Calculations on a neutral H interstitial in KLuO2 in P63/mmc (32-atom cell) with DFT-PBEsol yield a net spin moment of the cell of 0.938 μB and a largest spin moment on one atom of 0.077 μB.
Calculations on the (010) surface of CoCuInBi in Pmc21 (16.4 Å film) with DFT (LDA) yield a work function of 4.53 eV.
With DFT-r2SCAN, we obtain for Bi2Ge2O7 in No. 12 a mean electron mass of 0.51 m_e.
With DFT-PBEsol, we obtain for Ga2Ir in No. 189 an energy of formation of -0.38 eV/atom.
Calculations on Ca2GaPd3 in No. 166 with vdW-DF3-opt1 yield an energy of formation of -0.83 eV/atom.
Calculations on Cu3MgNi2 in No. 166 with r2SCAN+rVV10 yield an energy of formation of 0.02 eV/atom.
Calculations on a neutral missing La atom in La4Te7 in No. 35 (33-atom supercell, La-rich conditions) with BEEF-vdW (remark: doubtful: it includes the strain energy of another functional's geometry) yield a defect formation energy of 4.53 eV.
With PET-MAD-S 1.6 (machine-learned potential), we obtain for Zr3RhN in Cmcm (remark: without LO-TO splitting) a top optical phonon of 500 cm-1.